First-principles data

formula	space group	system	functional	remark	defect formation enthalpy ΔH_f [eV]
CsMgBr3 (cesium magnesium tribromide)	P6_3/mmc	neutral missing Mg atom (VMg), 30-atom supercell, referenced to the pure elements	DFT (r2SCAN)	-	7.1
Ge3P4	P-43m	neutral antisite Ge on the P sublattice (GeP), 28-atom supercell, Ge-rich conditions	DFT-PBEsol	-	0.7
beta-LiSn	-	neutral missing Sn atom (VSn) (site 2 of 2), 24-atom supercell, Li-rich conditions	r2SCAN+D3(BJ)+SOC	doubtful: it includes the strain energy of another functional's geometry	0.2
In5GaAs2Sb4	P1	neutral antisite As on the Sb sublattice (AsSb) (site 4 of 4), 36-atom supercell, referenced to the pure elements	hybrid DFT (HSE06)	doubtful: it includes the strain energy of another functional's geometry	-0.2